Calculated properties

| Compound | System | Functional | Remark | Result |
|---|---|---|---|---|
| Si2H6 on tetragonal MoSi2(112), Si-terminated, precovered with C6H6 (1.8 nm⁻²) | slab cell with a surface area of 1.65 nm² | optB88-vdW//rev-vdW-DF2 | the same calculation in rev-vdW-DF2 missed its lab check on clean surfaces | adsorption energy (negative if bound) -0.63 eV |
| MoO2Cl2 adsorbed on Mo(321) precovered with 16.2 B per nm² | 1.11 nm² cell | rev-vdW-DF2 | this method missed its lab check on clean surfaces; it may split as it lands; the search may have missed a lower arrangement of the layer | adsorption energy (negative if bound) -3.42 eV |
| CHF3 on the unhydroxylated, clean rutile SnO2(110) slab | adsorbed as the whole molecule, 0.78 per square nanometre | r2SCAN+rVV10 | not checked against measurements; depends on the slab's thickness | adsorption energy (negative if bound) -0.78 eV |
| adsorbed Ni(CO)4 on NiAl(110) (mixed Al/Ni termination, H precoverage 10.7 nm⁻²) | slab cell with a surface area of 0.94 nm² | r2SCAN+rVV10//rev-vdW-DF2 | the same calculation in rev-vdW-DF2 missed its lab check on clean surfaces; the layer rearranges into a higher form than its reference, and a lower one may exist | adsorption energy (negative if bound) -1.21 eV; change in adsorption energy from the clean surface (positive if weaker) 0.91 eV |